Computed values

According to r2SCAN+D3(BJ), a sheet of TiSe<sub>2</sub> [#166] (layer count 3) (remark: doubtful) has a vacuum work function of 5.5 eV.
At the TM level, the (11-20) surface of RuIr3 [R-3m] (8.1 Å film) shows a vacuum work function of 4.7 eV.